Computed values

ZnGeTe (P3m1, #156) | r2SCAN+rVV10 | DOS within ~0.2 eV of EF: 0.347 states/eV per atom | average vF: 8.105 10⁵ m/s
Sn4Ge5Si5 (R3m, #160), (0001) plane strained biaxially by +1% | PET-OMat-S (machine-learned potential) | volume per atom: 26.4 Å^3/atom